Relaxed structures from a DFT study of the aqueous cleavage of the Ge-O bond of Ge(GeH3)3-OGeH3 (a cluster model of germanium's native oxide) by H2O2 (keeping its O-O bond); 3 further explicit waters

They can include metastable forms and fragments. Learned potentials proposed many of the starting structures.

The reactants' complex (5 Ge, 20 H and 6 O atoms, singlet), relaxed in B3LYP-D4 in a continuum of water:
31
pbc="F F F"
Ge 0.794 -2.177 -1.562
Ge -0.896 -0.416 -1.452
Ge -0.783 1.121 -3.353
Ge -3.14 -1.301 -1.033
O -0.432 0.569 0.056
Ge -1.336 2.058 0.621
O 2.286 2.028 1.159
O 2.207 0.878 0.292
O 2.796 -1.518 1.572
O 0.097 -1.079 2.237
O 1.406 0.993 3.493
H 0.678 -3.133 -0.36
H 2.212 -1.575 -1.593
H 0.569 -2.981 -2.859
H -1.867 2.212 -3.238
H 0.6 1.801 -3.41
H -1.008 0.335 -4.66
H -3.36 -2.56 -1.896
H -4.234 -0.273 -1.379
H -3.273 -1.688 0.454
H -2.824 1.808 0.327
H -1.033 2.155 2.119
H -0.784 3.249 -0.178
H 1.998 1.665 2.045
H 1.22 0.773 0.145
H 2.959 -2.167 0.87
H 2.699 -0.659 1.098
H 0.982 -1.434 1.999
H 0.847 0.255 3.141
H -0.162 -0.549 1.448
H 0.781 1.612 3.897

The products' complex (5 Ge, 20 H and 6 O atoms, singlet), relaxed in B3LYP-D4 in a continuum of water:
31
pbc="F F F"
Ge -1.59 -3.929 -0.054
Ge -1.012 -1.592 0.379
Ge 0.345 -1.3 2.397
Ge -2.872 -0.026 0.135
O 0.427 1.579 -1.415
Ge -0.501 2.463 -2.715
O 1.297 -1.752 -1.116
O 0.015 -1.069 -1.112
O 2.927 1.498 1.778
O 2.875 0.41 -0.781
O 0.406 2.395 1.171
H -2.283 -4.059 -1.426
H -0.329 -4.815 -0.045
H -2.552 -4.426 1.043
H 0.061 0.058 3.066
H -0.025 -2.423 3.388
H 1.844 -1.403 2.066
H -4.035 -0.501 1.027
H -3.343 0.012 -1.331
H -2.447 1.388 0.57
H -0.324 1.683 -4.028
H 0.161 3.845 -2.753
H -1.975 2.53 -2.284
H 1.929 -1.001 -0.921
H 2.175 1.002 -1.131
H 3.511 2.27 1.814
H 2.019 1.869 1.639
H 0.357 2.119 0.219
H 2.994 0.723 0.147
H 0.188 0.619 -1.35
H -0.245 1.835 1.621

An intermediate (5 Ge, 20 H and 6 O atoms, singlet), relaxed in B3LYP-D4 in a continuum of water:
31
pbc="F F F"
Ge -1.92 -1.146 1.229
Ge -0.117 -0.594 -0.323
Ge 1.397 -2.391 -1.002
Ge -0.15 1.455 -1.647
O -1.553 -1.444 -2.124
Ge -3.271 -0.951 -2.579
O 0.486 1.213 1.839
O 1.111 0.068 1.178
O 2.206 3.203 1.593
O 0.213 0.376 4.323
O 3.351 1.091 0.323
H -2.781 -2.276 0.636
H -1.289 -1.63 2.549
H -2.814 0.075 1.508
H 0.868 -3.748 -0.498
H 2.803 -2.148 -0.42
H 1.483 -2.429 -2.541
H -1.584 2.017 -1.693
H 0.287 1.109 -3.084
H 0.801 2.519 -1.073
H -4.042 -2.249 -2.859
H -3.76 -0.218 -1.329
H -3.163 -0.047 -3.814
H 1.519 2.481 1.744
H 1.998 0.414 0.815
H 2.587 3.384 2.465
H 0.314 0.687 3.37
H -1.023 -1.657 -2.909
H -0.425 -0.35 4.27
H 3.328 1.201 -0.641
H 3.14 1.985 0.694
